DFT results

Hf solute in Cu under −0.8 GPa at T = 445 °C by LDA (remark: positive pressure is hydrostatic tension) => impurity–vacancy exchange barrier 0.298 eV, solute relaxation volume 10.6 Å3, attempt frequency (ν*) 3.88 THz, log10 impurity diffusivity [cm^2/s] -14.78
3 µm of 2H-AlN, doped to 1e16 cm⁻³ by Band-to-band tunnelling model with HSE06 gap and PBE momentum matrix elements => log10(J_tunnel) at V_BR -11.3 A/cm²